Simulation summary

We ran DFT-PBEsol on a Mo monomer on Pd(111) (remark: functionals disagree on its spin) and found that its d$_{min}$(adatom–Pd) at the lowest-energy adsorption site is 2.28 Å, its adatom height at the lowest-energy site, relative to the outermost atom of the clean surface is 1.43 Å, its Bader charge at the most stable site is 0.84 e, its abs(μ$_{spin}$) on the adatom (Hirshfeld, lowest site) is 0.00 μ_B and its relative energy of the hcp site with respect to the fcc site is -0.011 eV.